First-principles data

Crystal & Space group & System & Theory & Remark & Result \\
\hline
2H-WS$_2$ & P6$_3$/mmc, no. 194 & Ni at the W position (Ni$_\text{W}$) & r2SCAN+rVV10 with HSE06 band edges & less sure for a partly filled d or f shell; a charge may not be stable; a lower state may be missing; this method missed its lab check & transition level ε(-2/-1) measured from the VBM 1.34 eV; transition level ε(-2/-1) measured down from the CBM 0.24 eV \\
ordered Ge$_{0.25}$Si$_{0.75}$ & P$\bar{4}$m2, no. 115 & Mg interstitial (Mg$_\text{i}$), atomically ordered alloy & r2SCAN with HSE06 band edges + a hydrogenic model with r2SCAN's band mass & a lower state may be missing; this method missed its lab check & transition level ε(+1/+2) measured from the VBM 0.80 eV; transition level ε(+1/+2) measured down from the CBM 0.12 eV; transition level ε(0/+1) measured from the VBM 0.90 eV; transition level ε(0/+1) measured down from the CBM 0.03 eV \\
C & Fd-3m & B on C's site next to interstitial H, in its lowest form at each charge & DD-r2SCAN & the pair may not be bound & transition level ε(-2/-1) measured from the VBM 5.26 eV; linear pressure coefficient of ε(-1/-2) − E$_{VBM}$ 4 meV/GPa; d(E$_C$ − E$_T$)/dp, -1/-2 level 1 meV/GPa \\
zinc-blende AlAs & F-43m & interstitial Mo & G0W0@r2SCAN + r2SCAN relaxation energies & a lower state may be missing; less sure for a partly filled d or f shell; not converged with the cell's size; not checked against measurements & transition level ε(0/+1) measured from the VBM 1.17 eV \\
α-As$_2$Te$_3$ & C2/m, no. 12 & Si at the As position (Si$_\text{As}$), 4i lattice site, nearest-neighbour shell of 6 Te atoms, mean separation 2.87 Å & HSE06 hybrid DFT & spin-orbit coupling matters here, and is left out; a charge may not be stable; this method missed its lab check & transition level ε(0/+1) measured from the VBM 0.43 eV; transition level ε(0/+1) measured down from the CBM 0.33 eV; transition level ε(-1/0) measured from the VBM 0.48 eV; transition level ε(-1/0) measured down from the CBM 0.28 eV \\
ordered Hf$_{0.5}$Zr$_{0.5}$O$_2$ & P2$_1$, no. 4 & Mg at the Hf position (Mg$_\text{Hf}$), atomically ordered alloy & HSE06 hybrid DFT & the carriers may be the host's own; a charge may not be stable; the host's gap may be too narrow & transition level ε(0/+2) measured from the VBM 0.35 eV; transition level ε(0/+2) measured down from the CBM 5.40 eV \\
wurtzite ZnO & P6$_3$mc, no. 186 & Ru interstitial (Ru$_\text{i}$) & DD-RSH-CAM & a lower state may be missing; less sure for a partly filled d or f shell; the host's gap may be too wide; this method missed its lab check & transition level ε(+2/+3) measured from the VBM 1.93 eV; transition level ε(+2/+3) measured down from the CBM 2.01 eV \\
4H-SiC & - & Ta interstitial (Ta$_\text{i}$), μ$_{tot}$(q = +2) = 1 μB, μ$_{tot}$(q = +1) = 0 μB & DD-r2SCAN & - & transition level ε(+1/+2) measured from the VBM 1.80 eV; transition level ε(+1/+2) measured down from the CBM 1.70 eV \\